First-principles data

Within r2SCAN+rVV10, In2SeS (space group P6_3mc) is found to have a total magnetic moment per atom of 0.00 μ_B/atom.

B6N5 (space group P2_1/c) was studied in DFT-r2SCAN, where its total magnetic moment per atom equals 0.01 μ_B/atom.